antiferrodistortive TiSrO3, Os substitutional on Ti, charge -1, spin 1/2, about C4h symmetry, nucleus: Os with 6 O at 1.99 to 2.02 Å, part of the defect and with the most spin; HSE (remark: transition-metal guests' couplings missed their lab check; much of the isotropic part may be the PAW potential's error; the PAW potential made test molecules' isotropic parts too large; some of the distortion may be the host's own; the orbital term is left out, and may be large; the isotropic part lacks core polarization; in a test radical the isotropic part was over 25% off the all-electron value); principal ¹⁸⁹Os hyperfine value (smallest in size): -293 MHz; principal ¹⁸⁹Os hyperfine value (middle in size): -293 MHz; principal ¹⁸⁹Os hyperfine value (largest in size): -516 MHz